DFT results

amorphous Zr75Al18Ta7 oxide was studied in r2SCAN meta-GGA (remark: a learned potential made the glass), where its static k value equals 22.170.
Within r2SCAN meta-GGA, Al₂O₃-SiO₂-B₂O₃-ZrO₂ glass (36.1 mol% SiO₂, 14.3 mol% B₂O₃ and 13.5 mol% ZrO₂, balance Al₂O₃) (remark: a learned potential made the glass) is found to have a static k value of 7.014.
SnO₂-SiO₂ glass (28 mol% SiO₂, balance SnO₂) was studied in r2SCAN meta-GGA (remark: a learned potential made the glass), where its static k value equals 10.313.
Within r2SCAN meta-GGA, In₂O₃-SiO₂-SnO₂-MgO glass (28.9 mol% SnO₂, 25.8 mol% In₂O₃ and 15.1 mol% MgO, balance SiO₂) (remark: a learned potential made the glass) is found to have a static k value of 12.760.
Within r2SCAN meta-GGA, HfO₂-SrO glass (46 mol% SrO, balance HfO₂) (remark: a learned potential made the glass) is found to have a static k value of 14.742.
Within r2SCAN meta-GGA, Se₃₃Te₂₇As₂₀Ge₂₀ glass (remark: a learned potential made the glass) is found to have a static k value of 13.723.
Within r2SCAN meta-GGA, La₀.₇₂Al₀.₁₅Hf₀.₁₃O₀.₇₇N₀.₅₃ glass (remark: a learned potential made the glass) is found to have a static k value of 26.696.
ZrO₂-HfO₂-TiO₂ glass (35 mol% HfO₂ and 6 mol% TiO₂, balance ZrO₂) was studied in r2SCAN meta-GGA (remark: a learned potential made the glass), where its static k value equals 22.523.
Zn₀.₅₂In₀.₂₅Sn₀.₂₃O₁.₃₅₅ glass was studied in r2SCAN meta-GGA (remark: a learned potential made the glass), where its static k value equals 13.844.
Ta₂O₅-Lu₂O₃ glass (31 mol% Lu₂O₃, balance Ta₂O₅) was studied in r2SCAN meta-GGA (remark: a learned potential made the glass), where its static k value equals 15.618.
Si₀.₆₂Ca₀.₃₈O₁.₁₄N₀.₃₂ glass was studied in r2SCAN meta-GGA (remark: a learned potential made the glass), where its static k value equals 8.434.
MgO/Y₂O₃-doped HfO₂ glass (9.5 mol% MgO and 5.8 mol% Y₂O₃) was studied in r2SCAN meta-GGA (remark: a learned potential made the glass), where its static k value equals 17.365.
HfO₂-Ta₂O₅-Al₂O₃-La₂O₃ glass (22.6 mol% Ta₂O₅, 20.3 mol% Al₂O₃ and 7.5 mol% La₂O₃, balance HfO₂) was studied in r2SCAN meta-GGA (remark: a learned potential made the glass), where its static k value equals 17.498.
Te₃₉Ge₃₆S₂₅ glass was studied in r2SCAN meta-GGA (remark: a learned potential made the glass), where its static k value equals 17.824.
Within r2SCAN meta-GGA, Zr₀.₅₁Hf₀.₄₉O₁.₁₃N₀.₅₈ glass (remark: a learned potential made the glass) is found to have a static k value of 27.525.
Within r2SCAN meta-GGA, Hf₀.₆₇Al₀.₂₅Zr₀.₀₈O₀.₇₉N₀.₇₃ glass (remark: a learned potential made the glass) is found to have a static k value of 21.908.